TlP6Cl in No. 9 by r2SCAN -> formation energy per atom -0.26 eV/atom
nickel arsenide (Ni2As) in No. 36 by r2SCAN -> formation energy per atom -0.24 eV/atom
Cr2NCl in Pna21 by r2SCAN -> formation energy per atom -0.54 eV/atom
lanthanum molybdenum nitride (LaMoN3) in No. 167, non-spin-polarized by r2SCAN -> formation energy per atom -1.02 eV/atom
Na3Bi2(PO4)3 in P63/m by HSEsol -> formation energy per atom -2.13 eV/atom
ordered Sr0.5Ca0.5CuP in No. 164 by HSE06 -> formation energy per atom -0.95 eV/atom
magnesium chromium nitride (MgCrN2) in No. 33 by r2SCAN -> formation energy per atom -0.82 eV/atom
scandium zirconium silver antimonide (Sc2Zr3AgSb3) in No. 193 by PBE -> formation energy per atom -0.64 eV/atom
zinc blende BeSe by r2SCAN -> formation energy per atom -0.94 eV/atom
TcIrGa4 intermetallic in No. 22 by r2SCAN -> formation energy per atom -0.41 eV/atom
CsNa2BP2 in No. 139 by r2SCAN+rVV10 -> formation energy per atom -0.53 eV/atom
KAuTe in Pmma by r2SCAN -> formation energy per atom -0.77 eV/atom
HgAl2Te4 in C2/m by r2SCAN+rVV10 -> formation energy per atom -0.41 eV/atom
potassium lanthanum hafnium oxide (KLaHf2O6) in No. 155 by r2SCAN -> formation energy per atom -3.52 eV/atom
calcium nickel silicide (Ca2NiSi2) in No. 12, non-spin-polarized by r2SCAN -> formation energy per atom -0.55 eV/atom
CsNbTeO6 in No. 74 by r2SCAN -> formation energy per atom -2.08 eV/atom